First-principles data

Mg4SnGeO8 [F-43m]; SCAN0 (remark: doubtful: it includes the strain energy of another functional's geometry); formation energy referenced to the Fd-3m phases of Mg2GeO4 and Mg2SnO4 12.95 meV per atom